Calculated properties

When the reaction OctPO3H2 → C8H18O3P* + H* (by O-H scission; OctPO3H2 = octylphosphonic acid) on bare Mo(110) (1.54 nm² cell) is calculated with optB88-vdW//r2SCAN+rVV10 (remark: r2SCAN+rVV10 missed its lab check on barriers; crowded by its periodic images), the activation energy from the adsorbed state is 0.16 eV and the ΔE_TS (vs. separated reactants) is -2.13 eV. We ran LAK on r2SCAN geometries on an O atom (bonded to 2 In and 1 Ga at 1.87 to 2.11 Å) in low-density a-InGaZnO4 (ρ = 5.53 g/cm³) (defect-free, quenched sample 4) (remark: such values missed their lab check; a learned potential made the glass) and found that its electric quadrupole coupling constant C_Q of the O-17 nucleus is 2.27 MHz.